Computed values

r²SCAN run on U3Ir3Sb4 (I-43d) finished: shortest Ir–Sb bond length = 2.71 angstrom, shortest U–Ir bond length = 2.96 angstrom
r²SCAN run on Ga₃Zr₇Hf₃Sb₃ (P6̄2m) finished: electronic density of states N(E_F) with SO coupling = 0.48 per eV per atom
r²SCAN run on Ga₂NiMg₂ (C2/m) finished: density of electronic states at ε_F = 0.34 per eV per atom
r²SCAN run on ZnFe₆Ge₆ (P6/mmm) finished: interband contribution to ε_2 at 0.5 eV = 70, interband contribution to ε_2 at 0.75 eV = 53, interband contribution to ε_2 at 1 eV = 40, interband contribution to ε_2 at 1.25 eV = 38, interband contribution to ε_2 at 1.5 eV = 38, interband contribution to ε_2 at 2 eV = 24
r²SCAN run on Ga₄Pd₃MgCa₂ (P4̄m2) finished: zz component of the Ca electric-field-gradient tensor in its principal axis system = 1.75 ×10²¹ V/m², asymmetry parameter of the electric field gradient at Ca = 0.26, absolute value of the nuclear quadrupole coupling constant of calcium = 1.72 MHz, highest Ca NQR frequency = 0.367 MHz, zz component of the Mg electric-field-gradient tensor in its principal axis system = 0.02 ×10²¹ V/m²
r²SCAN run on Al₃Ta₄ (P6/mmm) finished: elastic stiffness constant C11 = 330 GPa, elastic stiffness constant C12 = 114 GPa, elastic stiffness constant C13 = 98.6 GPa, elastic stiffness constant C33 = 365 GPa, elastic stiffness constant C44 = 77.2 GPa
HSE06 run on LaAc5P6 (C2/m) finished: theoretical E_g^dir = 0.67 eV, theoretical fundamental gap including spin–orbit effects = 0.39 eV, theoretical E_g^dir (with SOC) = 0.44 eV
r²SCAN+rVV10 run on rock salt KI finished: electron band mass = 0.34 m_e; vs measured: electron mass 0.536 m_e (polaron mass, low temperature, cyclotron resonance)